Calculated properties

- Na$_{2}$NpGeO$_{6}$ (space group P4$_{2}$/m, #84): r2SCAN+U average Bader volume of Na 8.8 Å^3, average Bader volume of Np 14.4 Å^3, average Bader volume of Ge 8.0 Å^3, average Bader volume of O 16.3 Å^3